r2SCAN predicts that Zr4Mn2In5 (No. 10) has a resistivity–mean free path product along the worst axis of 45.0 ×10⁻¹⁶ Ω m² and a spin polarisation of the current of 15 %.